Zn4S3Se (P3m1, no. 156), neutral sulfur vacancy (V_S) (site 1 of 3), vs. pure elements, 32 atoms/cell
functional: MACE-MPA-0 (machine-learned potential)
formation energy: 3.93 eV

Al2PAs (R3m, no. 160), neutral lithium interstitial (Li_i), vs. pure elements, 28 atoms/cell
functional: r²SCAN+D3(BJ)
remark: doubtful: it includes the strain energy of another functional's geometry
formation energy: 0.41 eV

Ag2AlGaS4 (I-4, no. 82), neutral gallium vacancy (V_Ga), vs. pure elements, 32 atoms/cell
functional: r²SCAN
formation energy: 5.01 eV

Ti2Pt3Se10 (P-3m1, no. 164), neutral platinum antisite on the titanium site (Pt_Ti), vs. pure elements, 45 atoms/cell
functional: PBE+D3(BJ)
formation energy: 2.76 eV

Pb2ZrTiO6 (PZT 50/50) (Pmm2, no. 25), neutral titanium antisite on the lead site (Ti_Pb), vs. pure elements, 30 atoms/cell
functional: PBEsol
formation energy: -1.21 eV

Cu2AlGaO4 (P-3m1), neutral Ga-on-Al antisite, 32-atom cell, from the pure elements
functional: PBE
formation energy: 3.01 eV

Sb2Te3 (antimony telluride) (R-3m, no. 166), neutral antimony vacancy (V_Sb), supercell of 35 atoms, under antimony-rich conditions
functional: PET-OMat-S+D3(BJ) (machine-learned potential)
formation energy: 1.16 eV

NiS (P42/mmc), neutral Ni vacancy, 32-atom cell, S-rich
functional: PET-OMAD-S (machine-learned potential)
formation energy: 0.81 eV